Computed values

crystal & space group & functional & result \\
\hline
orthorhombic GdRuB2 & Pnma, orthorhombic & DFT-r2SCAN & partial DOS of Gd 5d states at E_F per eV and Gd atom 0.42; partial DOS of Gd 4f states at E_F per eV and Gd atom 0.049; partial DOS of Ru 4d states at E_F per eV and Ru atom 1.07; partial DOS of B 2p states at E_F per eV and B atom 0.29 \\
Nb5Ag & Cmmm & DFT-r2SCAN & partial DOS of Nb 4d states at E_F per eV and Nb atom 0.89; partial DOS of Ag 4d states at E_F per eV and Ag atom 0.14 \\
orthorhombic Ag3AuF8 & C222, orthorhombic & DFT-r2SCAN & partial DOS of Ag 4d states at E_F per eV and Ag atom 0.82; partial DOS of Au 5d states at E_F per eV and Au atom 0.040; partial DOS of F 2p states at E_F per eV and F atom 0.17 \\
hexagonal La3HfBi5 & P63/mcm, hexagonal & r²SCAN+rVV10 & partial DOS of La 5d states at E_F per eV and La atom 0.23; partial DOS of La 4f states at E_F per eV and La atom 0.080; partial DOS of Hf 5d states at E_F per eV and Hf atom 0.42; partial DOS of Bi 6s states at E_F per eV and Bi atom 0.009; partial DOS of Bi 6p states at E_F per eV and Bi atom 0.31 \\
tetragonal MgPt7Sn2P2 & I4/mmm, tetragonal & DFT-r2SCAN & partial DOS of Pt 5d states at E_F per eV and Pt atom 0.31; partial DOS of Sn 5s states at E_F per eV and Sn atom 0.11; partial DOS of Sn 5p states at E_F per eV and Sn atom 0.52; partial DOS of P 3p states at E_F per eV and P atom 0.52 \\
Fe4Pt15Cu & P4/mmm & DFT-r2SCAN & partial DOS of Fe 3d states at E_F per eV and Fe atom 0.47; partial DOS of Pt 5d states at E_F per eV and Pt atom 0.79; partial DOS of Cu 3d states at E_F per eV and Cu atom 0.40 \\
NiRh4Pt3 & I4/mmm & DFT-r2SCAN & partial DOS of Ni 3d states at E_F per eV and Ni atom 1.10; partial DOS of Rh 4d states at E_F per eV and Rh atom 1.42; partial DOS of Pt 5d states at E_F per eV and Pt atom 0.87 \\
MgPd5Zn4 & P4/mmm & DFT-r2SCAN & partial DOS of Pd 4d states at E_F per eV and Pd atom 0.11; partial DOS of Zn 3d states at E_F per eV and Zn atom 0.006 \\